Computed values

[r²SCAN+U] TiZrBa2O6 (Fm-3m): formation energy = -3.55 eV/atom